Simulation summary

Formula	Symmetry	System	Method	Result
K2Mn2Si2O7	P-31m	-	PBE+U	lattice constant a 5.277 Å; lattice constant c 6.780 Å
MgCd2ZnO4	P3m1	-	DFT (PBEsol)	lattice constant a 3.389 Å; lattice constant c 11.25 Å; density 5.619 g/cm³; mean distance to the nearest neighbour 2.022 Å
Mg5In	P-62m	+0.8% biaxial strain in the (0001) plane	DFT (PBE)	lattice constant a 5.601 Å; lattice constant c 5.116 Å; density 2.824 g/cm³; mean distance to the nearest neighbour 3.167 Å; shortest distance from In to its first shell of neighbours 3.167 Å; longest distance from In to its first shell of neighbours 3.234 Å